Computed values

IrCo4Ni2 (R3m), -3% biaxial strain in the (0001) plane, other dimensions held; DFT (PBEsol); net magnetic moment μ 1.06 μB per atom
Al2 Co3 Fe1 (#123), -0.5% strain applied along the [001] axis; DFT (PBEsol); net magnetic moment μ 0.85 μB per atom
Cr1 Fe2 O6 Zn1 (#146); vdW-DF-cx; net magnetic moment μ 0.40 μB per atom
MgMnO2 (P21/m), +1.5% shear strain between [100] and [010]; DFT (PBEsol); net magnetic moment μ 0.00 μB per atom
CrTa4NbC6 (P2/m); HISS; net magnetic moment μ 0.21 μB per atom
Hf1 Nb2 Ni4 Si8 Ta1 (#107), ferromagnetic; r2SCAN meta-GGA; net magnetic moment μ 0.15 μB per atom
Cu1 Fe1 Si1 (#63), P = 4 GPa; r2SCAN meta-GGA; net magnetic moment μ 0.00 μB per atom
Co4 Ir3 Ru1 (#8); HSEsol; net magnetic moment μ 1.23 μB per atom
C2 Ge1 Mn6 Si1 (#121), (001) plane strained biaxially by +1%; r²SCAN+rVV10; net magnetic moment μ 1.47 μB per atom
CaCu5-type LaNi5 (P6/mmm), +2.25% shear strain between [0001] and [11-20]; DFT (PBEsol); net magnetic moment μ 0.21 μB per atom
tetragonal Sr₃Ru₂O₇, under biaxial strain of +2% in the (110) plane, other dimensions fixed; r²SCAN+D3(BJ); net magnetic moment μ 0.34 μB per atom
Co4 P1 Si3 Y2 (#99), alternating spin-up and spin-down (001) planes; SOGGA; net magnetic moment μ 0.06 μB per atom